Calculated properties

* Cd3HgSeS3 (Pm): PBE+D3(BJ) (remark: doubtful: it includes the strain energy of another functional's geometry) mixing energy relative to Cd3HgSe4 and Cd3HgS4 in the Pm structure 8.467 meV per atom